HfO16Si2Zr5 (I-4m2) by r2SCAN -> ΔE_mix vs. P-43m Zr3SiO8 and P-43m Hf3SiO8 0.451 meV/atom